Calculated properties

When the reaction CoCp(CO)2 → Co(C5H5)(CO)* + CO* (dissociative adsorption) on clean Ag(111) (periodic surface cell, 1.15 nm²) is calculated with r2SCAN+rVV10 (remark: this method missed its lab check on barriers), the activation barrier (from the adsorbed state) is 0.71 eV, the transition-state energy (relative to the separated reactants) is -0.08 eV, the reverse barrier is 0.12 eV and the overall barrier (largest rise from any state to a later one) is 0.71 eV.